First-principles data

## Sc<sub>2</sub>GaN<sub>3</sub> (Cm)
PBEsol results
avg. NN distance at the Sc site (4 neighbors): 2.117 Å

## ScAl<sub>3</sub>O<sub>6</sub> (Pm)
PBEsol results
avg. NN distance at the Sc site (4 neighbors): 1.955 Å

## ScGa3O6 (Cm)
PBE results
avg. NN distance at the Sc site (4 neighbors): 2.027 Å